Simulation summary

Crystal  Space group  Case  Theory  Volume [Å³ per atom]
WMoO6  P21/m  -1.5% biaxial strain in the (001) plane  GGA-PBEsol  13.7
KBiZr2O6  Pmm2  at 7.5 GPa  MACE-MPA-0 (machine-learned potential)  14.3
Ge3Si3N8  C2  +1.6% biaxial strain in the (001) plane  SevenNet-0 (machine-learned potential)  10.9
RbPtVF6  Imma  -  PBE+U  17.1